Calculated properties

- PtCuAl4(101) slab (space group P4/mmm, No. 123), 10.1 Å thick: PBE work function 4.00 eV
- CoAl3(111) slab (space group Pm-3m, No. 221), 6.5 Å thick: PBE work function 4.37 eV
- HfN(10-10) slab (space group P63/mmc, No. 194), 5.4 Å thick: PW91 work function 3.31 eV [observed: HfN (Fm-3m): work function 3.7 eV]
- ordered SnSi1.5Ge1.5C(11-20) slab (space group R3m, No. 160), 7.5 Å thick: PBEsol work function 4.46 eV
- FeS(001) slab (space group Pnma, No. 62), 8.4 Å thick: optB86b-vdW (remark: doubtful) work function 5.36 eV
- WMo2Si6(001) slab (space group C222, No. 21), 13.2 Å thick: LDA work function 4.47 eV
- MnP-type CoP(100) slab, 10.0 Å thick: PBEsol work function 5.19 eV
- Ti2BC, (100) film, thickness: approx. 9 Å, indexing: ordered cell, substitution: Mn for outermost Ti: PBEsol work function 4.44 eV